Simulation summary

CsMoO6As (No. 70) was studied in r²SCAN with independent particles and HSE06's gap, at 589 nm, where its optical birefringence at λ = 589 nm (provided ħω is below the direct bandgap) equals 0.093 and its refractive index n at 589 nm (below the direct band gap) equals 1.91. Nb3Ti6LiO20 (No. 35) was studied in r²SCAN with independent particles and HSE06's gap, at 589 nm, where its optical birefringence at λ = 589 nm (provided ħω is below the direct bandgap) equals 0.218 and its refractive index n at 589 nm (below the direct band gap) equals 2.48.